Computed values

[r2SCAN meta-GGA] NbO4Sc (No. 12): ρ_calc = 4.08 g/cm³, decomposition energy ΔE_d (compound minus competing phases) = 21 meV per atom, crystal binding energy relative to isolated atoms = 6.98 eV per atom